DFT results

HSE06 predicts that calcium difluoride (No. 58) (remark: doubtful: it includes the strain energy of another functional's geometry) has an enthalpy of formation of -4.0 eV atom⁻¹. Measurements on CaF2 (fluorite, Fm-3m) find a formation enthalpy of -1228 kJ/mol, or -4.2425 eV/atom (298.15 K).

PET-MAD-S 1.6 (machine-learned potential) predicts that Cd3 S2 Se1 (No. 186) has an enthalpy of formation of -0.8 eV atom⁻¹.